Computed values

1. cubic gallium arsenide, Sc_Ga center, charge 0, atom: As with 3 Ga at 2.44 Å and 1 Sc at 2.60 Å, 2.6 Å from the defect: r²SCAN ΔSCF (remark: such values missed their lab check; one k-point can split like atoms by about 0.3 eV) change in arsenic 3d binding energy from its perfect-crystal value -0.33 eV, initial-state contribution to the As 3d core-level shift relative to the perfect crystal -0.41 eV, final-state relaxation contribution to the As 3d BE shift from the perfect-lattice value 0.08 eV